amorphous InGaZnO4, In atom (bonded to 5 O at 2.05 to 2.21 Å), defect-free, quenched sample 4; LAK on r2SCAN geometries (remark: such values missed their lab check, which had only other elements; a learned potential made the glass); ¹¹⁵In quadrupolar coupling constant C_Q 225 MHz